Calculations on Ba2Cu3CmO6 (P4/mmm) with r2SCAN+U yield a net magnetisation of 0.00 μB per formula unit.

Calculations on Cm4Zr3TiO14 (R-3m) with r2SCAN meta-GGA yield a net magnetisation of 0.00 μB per formula unit.